First-principles data

Task: estimate the HSE06-D3(BJ)//r2SCAN+rVV10 result for the etch step (*O)2SiF2 + HF(g) + HF(g) → (*O)SiF3 + *OH + HF(g) (HF breaking the Si-O back bond, with a second HF as the proton's relay; once the site has reacted with 1 HF) on α-cristobalite SiO2(101) with 4.9 NH2 per 100 Å² (1.63 nm² supercell) (remark: not checked against measurements; a better way to the gas may need less; the surface is metastable, as it has a lower form).
Answer: E_des of the gaseous product 0.45 eV

Task: estimate the HSE06-D3(BJ)//r2SCAN+rVV10 result for the etch step *Al + *OH + HCl(g) → *Al-Cl + H2O(g) (HCl turning OH into H2O) on hydroxylated α-Al2O3(1-102), with 4.1 terminal OH and 4.1 bridging OH per nm² (1.22 nm² cell) (remark: not checked against measurements; a better way to the gas may need less).
Answer: E_des of the gaseous product 1.58 eV